DFT results

HSE06-D3(BJ) on r²SCAN+rVV10 geometries gives a 5-layer stack of MoS2 in AbA BcB AbA BcB CbC stacking (sites lettered from the bottom, anions in capitals) (remark: not checked against measurements) an electrostatic potential difference (vacuum above minus vacuum below) of -51.0 mV and a perpendicular 2D polarization P_⊥ (positive from bottom to top) of -0.452 pC/m.
HSE06-D3(BJ) on r²SCAN+rVV10 geometries predicts that an AbA-BcB-stacked parallel H-MoTe2 bilayer (under a vertical pressure of 8 GPa, sites lettered from the bottom, anions in capitals) (remark: not checked against measurements) has an electrostatic potential difference (vacuum above minus vacuum below) of -140.5 mV.